Computed values

Crystal; Space group; Functional; Remark; E_form [eV per atom]
orthorhombic TaRhPdAg; Pmmm; LDA; doubtful: it includes the strain energy of another functional's geometry; -0.1
CoAsTe; Pmn21; PBEsol; doubtful: two programs disagree under PBEsol; -0.3
trigonal TiZr4S3Se7; P3m1; r2SCAN+D3(BJ); -; -1.6
tetragonal YAu3Ge; P4mm; HSE06; -; -0.5
Rb2GeCl2Br4; C2/m; r2SCAN; -; -1.5
orthorhombic HfTiSi2; Amm2; optB88-vdW; -; -0.7
TlSe-type KInS2; -; r2SCAN; -; -1.1
tetragonal Ti5W; P4/mmm; HSE06; -; 0.2